compound & symmetry & method & result \\
\hline
Zn$_{4}$MgSc$_{2}$Ca & No. 166 & DFT (r2SCAN) & density of states at the Fermi level 0.51 per eV per atom \\
HgLi$_{2}$Br$_{4}$ & No. 82 & r²SCAN+rVV10 & energy above the convex hull 36 meV/atom; atomization energy per atom 2.60 eV per atom; ρ$_{calc}$ 4.53 g cm⁻³; SOC-corrected formation energy -1.187 eV per atom \\